Simulation summary

Within r2SCAN, ZnNiSr in C2/m is found to have an average Bader charge of Sr of 1.27 e, an average Bader charge of Ni of -0.85 e and an average Bader charge of Zn of -0.42 e.
La5CaN6 in C2/m was studied in r2SCAN, where its average Bader charge of Ca equals 1.47 e, its average Bader charge of La equals 1.81 e and its average Bader charge of N equals -1.76 e.
CdLi3Na3Cl8 in R-3m was studied in r2SCAN, where its average Bader charge of Na equals 0.88 e, its average Bader charge of Li equals 0.92 e, its average Bader charge of Cd equals 1.20 e and its average Bader charge of Cl equals -0.82 e.
Within r2SCAN, GaPtNiMg in I-4m2 is found to have an average Bader charge of Mg of 1.62 e, an average Bader charge of Ni of -0.32 e, an average Bader charge of Pt of -1.61 e and an average Bader charge of Ga of 0.32 e.
UPbK2Te4 in P2/m was studied in r²SCAN+rVV10, where its average Bader charge of K equals 0.79 e, its average Bader charge of Pb equals 0.79 e, its average Bader charge of U equals 1.80 e and its average Bader charge of Te equals -1.05 e.
Within r²SCAN+rVV10, Pa2RhTl3Se6 in C2/m is found to have an average Bader charge of Tl of 0.50 e, an average Bader charge of Rh of -0.19 e, an average Bader charge of Pa of 2.03 e and an average Bader charge of Se of -0.89 e.
Sn2Al3MnLa3 in P-62m was studied in r2SCAN, where its average Bader charge of La equals 1.29 e, its average Bader charge of Mn equals -0.63 e, its average Bader charge of Al equals -0.05 e and its average Bader charge of Sn equals -1.56 e.
Within r2SCAN, Sc2RhIn8 in P4/mmm is found to have an average Bader charge of Sc of 1.39 e, an average Bader charge of Rh of -0.98 e and an average Bader charge of In of -0.22 e.